[MS1] CsRb2KH4 in P4/mmm, tetragonal (remark: doubtful: the cell and its end members may not have kept one structure): formation energy referenced to the Pm-3m phases of Rb3KH4 and Cs3KH4 = 7.934 meV per atom